According to PBEsol, cluster of 5 Pt atoms on freestanding single-layer MoS₂ with one S vacancy per 16 top-layer S sites (lowest form found, unreacted with the surface) (remark: the same calculation in r2SCAN+rVV10 missed its lab check) has an E_f/atom, referenced to the bulk metal of 1.42 eV. At the rev-vdW-DF2 level, the W_3 cluster on OH/H-terminated Si(100)-(2×1) (one OH and one H per dimer, all OH on the same side of the dimer row) (lowest form found, including any reaction with the surface) (remark: the same calculation in r2SCAN+rVV10 missed its lab check; it reacts with the surface, and a lower structure may well be missing) shows an E_f/atom, referenced to the bulk metal of 2.69 eV and an Eb/n relative to isolated gas-phase atoms (positive = bound) of 6.04 eV. According to PBEsol, Ni_6/TiN(111)-Ti (clean surface, Ti-terminated) (lowest form found, unreacted with the surface) (remark: the same calculation in r2SCAN+rVV10 missed its lab check; the slab's magnetism may be an artefact) has an E_f/atom, referenced to the bulk metal of -0.12 eV, an Eb/n relative to isolated gas-phase atoms (positive = bound) of 5.58 eV, a splitting energy into 4-atom + 2-atom adsorbed clusters of 1.04 eV and a splitting energy into 3-atom + 3-atom adsorbed clusters of 0.86 eV. According to rev-vdW-DF2, Ir2 adsorbed on the α-cristobalite SiO₂(101) surface with 4.9 Si-H groups per nm² (lowest form found, including any reaction with the surface) (remark: the same calculation in r2SCAN+rVV10 missed its lab check; it reacts with the surface, and a lower structure may well be missing) has an E_f/atom, referenced to the bulk metal of 2.85 eV and an Eb/n relative to isolated gas-phase atoms (positive = bound) of 4.86 eV. At the PBEsol level, Pt_2 on clean monoclinic HfO₂(1̄11) (lowest form found, unreacted with the surface) (remark: the same calculation in r2SCAN+rVV10 missed its lab check; a lower structure may have been missed) shows an E_f/atom, referenced to the bulk metal of 2.44 eV. According to r2SCAN+rVV10, a 5-atom Co cluster on a θ-TaN(0001) slab whose next N plane is replaced entirely by NH (lowest form found, unreacted with the surface) (remark: this method missed its lab check; rests on an intact structure that is metastable against reacting with the surface; the program warned about an electronic state; the slab's magnetism may be an artefact; an idealized termination; the reference is hcp Co, though this method puts fcc lower) has an E_f/atom, referenced to the bulk metal of 2.03 eV.